DFT results

## Sc3Au2Ga4 (C2/m), (001) surface, 21.9 Å film
rev-vdW-DF2 results
DOS near EF (about ±0.2 eV): 0.497 states/eV per atom

## PdCuAsO (P4/nmm)
DFT-r2SCAN results
DOS near EF (about ±0.2 eV): 0.531 states/eV per atom